Computed values

When a free-standing (111) film of 5 cation layers cut from cubic P-43m HfO2 (at -6% biaxial strain, bare, held to its symmetry) is calculated with PBEsol on r2SCAN+rVV10 geometries (remark: not checked against measurements), the energy of the equally strained crystal that it was cut from relative to the bulk monoclinic (P21/c) phase without strain is 305.3 meV per cation.

We ran HSE06 on r2SCAN+rVV10 geometries on a free-standing (100) slab of antipolar orthorhombic (Pbca) ZrO2 with 6 cation layers (indexed with a = 10.1 Å, b = 5.3 Å, c = 5.1 Å, clean slab biaxially strained by +3%) (remark: not checked against measurements) and found that its energy of the equally strained crystal that it was cut from relative to the bulk monoclinic (P21/c) phase without strain is 140.9 meV per cation.